First-principles data

AM05 gives the (111) surface plane of diamond (carbon) (18.5-Å-thick slab passivated with hydrogen) (remark: doubtful: it includes the strain energy of another functional's geometry) a surface energy referenced to the bulk and molecular H<sub>2</sub> of -0.772 J/m².

DFT (PBE) gives the (100) orthorhombic ordered Si<sub>0.5</sub>Ge<sub>0.5</sub> surface [Pmna] (7.9-Å-thick slab passivated with hydrogen) a surface energy referenced to the bulk and molecular H<sub>2</sub> of 0.224 J/m².

RPBE predicts that the (100) tetragonal SnSi<sub>2</sub> surface [I-4m2] (8.3-Å-thick slab passivated with hydrogen) (remark: doubtful: it includes the strain energy of another functional's geometry) has a surface energy referenced to the bulk and molecular H<sub>2</sub> of 0.181 J/m².

PET-OMat-S (machine-learned potential) predicts that the (311) germanium surface (3.5-Å-thick slab passivated with hydrogen) has a surface energy referenced to the bulk and molecular H<sub>2</sub> of 0.367 J/m².

PBE+D3(BJ) gives the (110) surface of 3C-SiC [F-43m] (9.2 Å film, hydrogen-capped) (remark: doubtful: it includes the strain energy of another functional's geometry) a surface energy referenced to the bulk and molecular H<sub>2</sub> of 0.236 J/m².

DFT-LDA predicts that the (11-20) surface of Sn2GeSi [P3m1] (6.4 Å film, hydrogen-capped) (remark: doubtful: it includes the strain energy of another functional's geometry) has a surface energy referenced to the bulk and molecular H<sub>2</sub> of 0.058 J/m².

DFT (PBE) gives the (010) orthorhombic Ge<sub>5</sub>Si surface [Imm2] (18.2-Å-thick slab passivated with hydrogen) a surface energy referenced to the bulk and molecular H<sub>2</sub> of 0.356 J/m².

SevenNet-l3i5 (machine-learned potential) predicts that the (100) surface of GeSi4 [C2/m] (16.9 Å film, hydrogen-capped) has a surface energy referenced to the bulk and molecular H<sub>2</sub> of 0.270 J/m².

PBE+D3 predicts that the (001) monoclinic ordered Ge<sub>0.875</sub>Si<sub>0.125</sub> surface [C2/m] (8.0-Å-thick slab passivated with hydrogen) (remark: doubtful: it includes the strain energy of another functional's geometry) has a surface energy referenced to the bulk and molecular H<sub>2</sub> of 0.465 J/m².

DFT (PBEsol) gives the (010) orthorhombic Si<sub>3</sub>GeSn<sub>2</sub> surface [Imm2] (8.3-Å-thick slab passivated with hydrogen) a surface energy referenced to the bulk and molecular H<sub>2</sub> of 0.250 J/m².

DFT (PBE) predicts that the (110) zinc-blende Si<sub>0.5</sub>Sn<sub>0.5</sub> surface (12.7-Å-thick slab passivated with hydrogen) (remark: doubtful: it includes the strain energy of another functional's geometry) has a surface energy referenced to the bulk and molecular H<sub>2</sub> of 0.295 J/m².

DFT-LDA gives the (100) monoclinic ordered Sn<sub>0.25</sub>Si<sub>0.75</sub> surface [P2/m] (22.8-Å-thick slab passivated with hydrogen) (remark: doubtful: it includes the strain energy of another functional's geometry) a surface energy referenced to the bulk and molecular H<sub>2</sub> of 0.142 J/m².